Calculated properties

[GGA-PBEsol] elemental ruthenium (Ru) (P6_3/mmc, hexagonal), Al impurity on the (0001) surface, unreconstructed, with the A step (close-packed, with a square microfacet), on the vicinal (01-19) surface with terraces 10.5 Å wide on average, between A and B steps in turn, one Al per 8.1 Å of step, with Al as an adatom on the terrace, in an fcc hollow (remark: not checked against measurements; on a coarse k-mesh): relative energy ΔE with respect to the preferred terrace adatom site = 0.15 eV
[GGA-PBEsol] palladium (Pd) (Fm-3m, cubic), Cd impurity on the (111) surface, unreconstructed, with the B step (close-packed, with a triangular microfacet), on the vicinal (332) surface with terraces 12.7 Å wide, one Cd per 8.2 Å of step, with Cd as an adatom on the terrace, in an fcc hollow (remark: not checked against measurements; on a coarse k-mesh): relative energy ΔE with respect to the preferred terrace adatom site = 0.01 eV
[GGA-PBEsol] copper (Cu) (Fm-3m, cubic), Mn impurity on the (111) surface, unreconstructed, with the B step (close-packed, with a triangular microfacet), on the vicinal (332) surface with terraces 11.7 Å wide, one Mn per 7.6 Å of step, with Mn as an adatom on the terrace, in an fcc hollow (remark: not checked against measurements; on a coarse k-mesh): relative energy ΔE with respect to the preferred terrace adatom site = 0.03 eV